Q: What does transition-state theory on HSE06-D3(BJ)//r²SCAN+rVV10 give for the reaction ethanedithiol → C2H5S2* + H* (by S-H scission, opening one of the surface's Si-O bonds; ethanedithiol = 1,2-ethanedithiol) on a-SiO₂ slab with 4.1 surface OH per nm² (1.45 nm² slab cell, gas phase at 10 Pa) (remark: r2SCAN+rVV10 missed its lab check on sticking probabilities; one patch of a glass that a learned potential made; the slab has a lower form)?
A: The Arrhenius activation energy of the reaction from the adsorbed state at 250 °C is 1.40 eV, the log k (base 10, k in s⁻¹) for the surface reaction from the adsorbed state at 250 °C is -1.9, the log10 of the reverse rate constant in s⁻¹ at 250 °C is 3.4 and the log₁₀ of the forward reaction rate per surface site (s⁻¹) at 250 °C, back reaction ignored is -5.3.